{"compound": "CdZnSeTe", "space_group": "P3m1", "system": "-4.5% uniaxial strain along [1-100], other dimensions held", "method": "Stillinger-Weber (force field)", "strain-induced change in total energy [meV/atom]": 17.18, "stress along the uniaxial loading direction (positive for tension) [GPa]": -4.720}